First-principles data

MACE-MPA-0 (machine-learned potential) gives VAl2F4 [I4/mmm, #139] (constrained to the VTl2F4 lattice) a lowest ω_opt(Γ) (< 0 if imaginary) of -153.6 cm⁻¹.
HSE06+D3(BJ) predicts that V3S2 [I4/mmm, #139] (remark: doubtful: this method may have relaxed the cell to another structure than the given one) has a volume per atom of 13 Å³/atom.
r²SCAN+SOC gives Si2CGe [P3m1, #156] (under biaxial strain of +1.6% in the (0001) plane) a DOS within ~0.2 eV of EF of 0.159 states/eV per atom, an average vF of 4.114 10⁵ m/s, an E_strain of 5.540 meV/atom and an average in-plane stress (σxx + σyy)/2 (tensile > 0) of 3.652 GPa.
HSE12s predicts that AlB2-type ScB2 (under biaxial strain of -0.8% in the (0001) plane) has a calculated VBM–CBM gap of 0.0 eV. In the lab, unstrained ScB2 (P6/mmm) shows a band gap of 0 eV (a metal, no gap).
PET-MAD-S 1.6 (machine-learned potential) predicts that Rh2PdAl [I4/mmm, #139] has a volume per atom of 14 Å³/atom.
DFT (PBEsol) predicts that WMo2AlC2 [P63/mmc] has a stiffness matrix element C33 of 380.4 GPa, a stiffness matrix element C44 of 113.0 GPa, a νH of 0.294, a vL (polycrystal) of 6.383 km s⁻¹, a transverse elastic wave velocity in the polycrystal of 3.448 km s⁻¹ and a ΘD (elastic) of 496.6 K.
hybrid DFT (HSE06) predicts that MgGeAsP [I212121, #24] has a calculated VBM–CBM gap of 2.0 eV.
DFT-LDA gives AgPN2 [I-42d, #122] an orientationally averaged effective hole mass (harmonic average) of 1.295 m_0, a polycrystalline shear modulus in the Voigt-Reuss-Hill approximation of 86.97 GPa, a Hill Young's modulus EH of 230.1 GPa, a stiffness matrix element C11 of 317.7 GPa and a stiffness matrix element C12 of 149.9 GPa.